Computed values

## AlMo2N5 (P63/mmc)
r²SCAN results
net magnetic moment μ: 0.00 μB per atom

## Zn2CuRu (110) (Fm-3m)
r²SCAN results
surface energy: 1.67 J/m²

## B2 RuSi (211)
r²SCAN results
WF: 4.83 eV

## Mg3IrO5 (C2/m), no spin
r²SCAN results
theoretical direct band gap: 0.31 eV

## Sn4As2Se (P4/nmm)
r²SCAN+rVV10 results
mean atomic volume: 25.4 Å^3/atom

## ZrSi2N4 (I-4)
HSE06 results
theoretical bandgap: 3.81 eV

## Ga3LaO3 (P-3m1)
r²SCAN results
theoretical density: 5.17 g/cm3
signed distance to the hull of all other phases (positive above): 404 meV atom⁻¹
E_coh: 4.71 eV/atom
density of states at the Fermi level: 0.21 per eV per atom

## CoKSe2 (C2/c)
r²SCAN+rVV10 results
theoretical density: 4.00 g/cm3
signed distance to the hull of all other phases (positive above): 88 meV atom⁻¹
E_coh: 3.50 eV/atom

## MoSnO5 (P2_1/c)
r²SCAN+rVV10 results
theoretical direct band gap: 2.10 eV

## IrMn2O6 (P4_2/mnm)
r²SCAN+U results
net magnetic moment μ: 0.56 μB per atom

## Ga5ScAs (Pmmm)
r²SCAN results
theoretical bandgap: 0.00 eV

## monoclinic WO2 (P2_1/c), no spin
r²SCAN results
theoretical bandgap: 0.10 eV

## Ag4Ba2O3 (Immm)
r²SCAN results
mean atomic volume: 18.4 Å^3/atom

## Cs3LaBi2Se6 (C2/m)
r²SCAN+rVV10 results
mean atomic volume: 34.3 Å^3/atom

## ZnHfP (P2_1/m)
r²SCAN+rVV10 results
theoretical density: 9.00 g/cm3
signed distance to the hull of all other phases (positive above): 90 meV atom⁻¹
E_coh: 4.85 eV/atom
density of states at the Fermi level: 0.30 per eV per atom

## NiN2O2F4 (C2/m)
r²SCAN+rVV10 results
shear modulus G: 21 GPa
modulus of elasticity in tension: 56 GPa